Calculated properties

With PBE, we obtain for the (100) surface of Ag2PAs2Br [Pmn21] (7.4 Å film) (remark: doubtful: the cells may differ in a second way, such as a distortion that only some of them made, so their differences needn't come from the stated change) a valence band maximum below the vacuum level of 5.32 eV.
Calculations on orthorhombic ordered Si<sub>0.5</sub>Ge<sub>0.5</sub>(100) surface [#51] (d<sub>slab</sub> = 3.9 Å, hydrogen termination) with PBEsol yield a valence band maximum below the vacuum level of 4.98 eV.
Calculations on trigonal MgCd<sub>2</sub>PAs(11-20) surface [#156] (8.4 Å thick film) with revPBE yield a valence band maximum below the vacuum level of 4.35 eV.
With PBEsol, we obtain for cubic TaC(110) surface [#216] (6.7 Å thick film) a valence band maximum below the vacuum level of 4.24 eV.
Calculations on a two-dimensional crystal of WMoS<sub>3</sub>Te with HSE06@PBE (remark: doubtful) yield a valence band maximum below the vacuum level of 6.09 eV.
Calculations on monoclinic FeTeS(010) surface [#14] (5.9 Å thick film) with BLYP (remark: doubtful) yield a valence band maximum below the vacuum level of 4.27 eV.
With PBE, we obtain for monoclinic SnGe<sub>2</sub>STe<sub>2</sub>(010) surface [#8] (8.4 Å thick film) a valence band maximum below the vacuum level of 4.75 eV.
Calculations on the (010) surface of Si2GeN4 [P21/m] (4.5 Å film) with PBE yield a valence band maximum below the vacuum level of 5.94 eV.
Calculations on monoclinic ordered Cd<sub>0.75</sub>Hg<sub>0.25</sub>Te(010) surface [#8] (6.9 Å thick film) with LDA yield a valence band maximum below the vacuum level of 5.54 eV.
With PBEsol, we obtain for the (010) surface of SbPO4 [P21/m] (14.6 Å film) a valence band maximum below the vacuum level of 6.83 eV.
Calculations on tetragonal LaCuOSe(100) surface [#129] (4.0 Å thick film) with RPBE yield a valence band maximum below the vacuum level of 3.74 eV.
With PBE, we obtain for the (110) surface of rock-salt BaS [Fm-3m] (13.3 Å film) a valence band maximum below the vacuum level of 3.69 eV. Experimentally, BaS (cubic, Fm-3m) has an ionisation energy of 4.9 eV (298 K, photoelectric threshold).
With r²SCAN+D3(BJ)-ATM, we obtain for orthorhombic SrCl<sub>2</sub>(100) surface [#58] (13.2 Å thick film) a valence band maximum below the vacuum level of 7.76 eV.
Calculations on monoclinic SiGeN<sub>2</sub>O(100) surface [#4] (4.8 Å thick film) with HSE06@PBE yield a valence band maximum below the vacuum level of 7.83 eV.
With r²SCAN, we obtain for rhombohedral NaAlSSe(11-20) surface [#160] (16.2 Å thick film) a valence band maximum below the vacuum level of 5.11 eV.
Calculations on a two-dimensional crystal of monoclinic MgP<sub>2</sub>TiS<sub>6</sub> [#5] (2 layers thick) with r²SCAN (remark: not the ground state) yield a valence band maximum below the vacuum level of 4.67 eV.
With PBE, we obtain for the (001) surface of RuSe2 [Pa-3] (8.9 Å film) a valence band maximum below the vacuum level of 4.88 eV.
With PBE, we obtain for rhombohedral AgBiS<sub>2</sub>(11-20) surface [#166] (8.3 Å thick film) a valence band maximum below the vacuum level of 5.14 eV.
With rev-vdW-DF2, we obtain for a two-dimensional crystal of alpha-SnO (1 ML) a valence band maximum below the vacuum level of 5.60 eV. As measured, SnO (P4/nmm) has an ionisation energy of 4.65 eV (film, p-type, measured in air, photoelectron spectroscopy in air).
Calculations on a two-dimensional crystal of monoclinic Mg<sub>2</sub>SnBr<sub>6</sub> [#12] (1 ML) with HSE06@PBE yield a valence band maximum below the vacuum level of 6.81 eV.
Calculations on the (110) surface of chalcopyrite MgSiAs2 [I-42d] (10.5 Å film) with HSE06@PBE yield a valence band maximum below the vacuum level of 5.59 eV.
With HSE06@PBE, we obtain for the (001) face of zabuyelite (Li<sub>2</sub>CO<sub>3</sub>) [#15] (8.7 Å thick film) a valence band maximum below the vacuum level of 7.49 eV.
Calculations on a two-dimensional crystal of tetragonal PbSnO<sub>2</sub> [#99] (2 layers thick) with rev-vdW-DF2 (remark: doubtful) yield a valence band maximum below the vacuum level of 3.25 eV.
With r²SCAN, we obtain for diamond cubic Si(110) surface [#227] (d<sub>slab</sub> = 5.8 Å, hydrogen termination) a valence band maximum below the vacuum level of 5.05 eV.